Q: What does LAK on r²SCAN geometries give for an O atom (bonded to 3 In and 1 Zn at 2.00 to 2.55 Å) in amorphous In-Zn-O with In:Zn = 2:1 (melt-quench model no. 7, without defects) (remark: such values missed their lab check; a learned potential made the glass)?
A: The NQCC C_Q for ¹⁷O is 2.68 MHz.